DFT results

Formula & Space group & Functional & Result \\
\hline
FePSe & No. 14 & AMSET (on HSE06's bands) & mobility of electrons in the photodiode 38.1 cm²/(V s); mobility of holes in the photodiode 66.2 cm²/(V s) \\
ReAlGe & No. 129 & HSE06 & calculated band gap 0.75 eV \\